## Mo3S5Te, sheet, +0.5% biaxial strain in its plane
GGA-PBEsol results
remark: doubtful
m_e*: 0.72 m0

## Sn2CdZnO4 (space group Pm)
GGA-PBEsol results
m_e*: 0.51 m0

## SnNaP (space group P63mc), +2% biaxial strain in the (10-10) plane
AM05 results
m_e*: 0.27 m0

## Sn2FeNaO6 (space group C2/c), -0.8% biaxial strain in the (001) plane
GGA-PBEsol results
remark: not the ground state
m_e*: 1.96 m0

## ordered Ge0.125Si0.875C (space group R3m), -0.8% biaxial strain in the (0001) plane
GFN1-xTB (tight binding) results
m_e*: 0.57 m0

## zinc-blende AlAs (space group F-43m)
RPBE results
m_e*: 0.33 m0
observed: electron mass = 0.71 m_e (zinc blende, density-of-states)

## ordered Zn3Ga0.5Al1.5O6 (space group Cm), -1% biaxial strain in the (001) plane
r²SCAN results
m_e*: 0.29 m0

## VCu3Se2S2 (space group Cmm2), +1.2% biaxial strain in the (010) plane
GGA-PBE results
remark: doubtful
m_e*: 1.67 m0

## ZnCa5O6 (space group P-6m2)
r²SCAN results
m_e*: 0.49 m0

## SnTiPb2O6 (space group Pmm2)
MS2 results
m_e*: 0.51 m0

## TaScSn2O6 (space group Fm-3m)
GGA-PBEsol results
m_e*: 0.24 m0

## SnZr3O8 (space group R-3)
GGA-PBEsol results
m_e*: 0.85 m0